Simulation summary

When tetragonal YbFe2P2 in I4/mmm is calculated with r²SCAN, the real permittivity ε′ at 633 nm is 3.0 and the dielectric loss factor ε″ at 633 nm wavelength is 16.